First-principles data

[r2SCAN+rVV10] bare wurtzite ZnO(101̄0) surface, O atom (bonded to H and C; donating an H bond to O) of intact adsorbed HCOOH, coverage 0.75 per nm² (remark: at best metastable, as a reacted form is lower): bond length O-H = 0.98 Å, bond length O-C = 1.46 Å, hydrogen-bond length from H to its acceptor (donated to O) = 2.18 Å, height above the adsorbate-free surface's top heavy atom = 1.7 Å